Compound & Case & Method & Remark & min. d(F–Hf), adsorbate F to surface Hf [angstrom] & min. d(Mo–O), adsorbate Mo to surface O [angstrom] & Shortest H-bond distance r(H···F), surface O-H donor [angstrom] & Largest Mo-F bond length change upon adsorption [angstrom] \\
\hline
hydroxylated monoclinic HfO2(-111) (2.3 terminal OH and 2.3 bridging OH per nm²) with adsorbed MoF6 & non-dissociative adsorption, θ = 0.76 nm⁻² & r2SCAN+rVV10 & partly dissociated, with a bond stretched by over 18% & 2.08 & 1.95 & 2.17 & 0.346 \\